Ge₃Si in P3m1, no. 156 ((0001) in-plane biaxial strain of -4.5%) was studied in SevenNet-0 (machine-learned potential), where its strain energy equals 30.56 meV/atom and its mean in-plane stress σ∥ (positive = tensile) equals -5.045 GPa.